DFT results

ruthenium (Ru) (P6₃/mmc, hexagonal), interstitial N paired with Ta substituting for Ru, 3.63 Å pair in a 96-site cell, 2 host atoms common to both first shells, N–Ru coordination number 6; r²SCAN; change in relaxation volume upon pair formation 0.0 Å^3; maximum displacement d_max of the host atoms 0.14 angstrom; q_Bader(Ta) 1.36 e; closest Ta-Ru contact 2.66 angstrom; off-centre shift of tantalum relative to its lattice site 0.02 angstrom; q_Bader(N) -1.09 e
molybdenum (Mo) (Im3̄m, cubic), interstitial carbon atom paired with a substitutional sulfur atom on the molybdenum site, 108-site cell, 1.77 Å separation, no common host neighbours, C with 5 Mo neighbours; r²SCAN; change in relaxation volume upon pair formation -3.4 Å^3; maximum displacement d_max of the host atoms 0.15 angstrom; q_Bader(C) -1.24 e; closest C-Mo contact 2.13 angstrom; q_Bader(S) -0.66 e; closest S-Mo contact 2.40 angstrom